{"compound": "amorphous InGaZnO4 with a low mass density of 4.75 g cm⁻³", "system": "Zn atom (bonded to 4 O; 2.58 Å from the defect) at interstitial H (charge +1; as a hydroxyl; nearest metals Zn at 2.5 Å, Ga at 2.6 Å, Zn at 2.6 Å, In at 2.6 Å and In at 2.8 Å)", "method": "LAK on r²SCAN geometries", "remark": "such values missed their lab check; a learned potential made the glass; the sign means little, as η is near 1", "⁶⁷Zn quadrupole coupling C_Q (eQV_zz/h) [MHz]": 15.3}